Calculated properties

## diffusion of the pair of substitutional B and a vacancy on Si sites along the (113) twin boundary in C54 TiSi2, with a the shortest axis and c the longest
RPBE results
remark: not checked against measurements
segregation energy from the same defect in bulk TiSi2 (negative if bound): -2.69 eV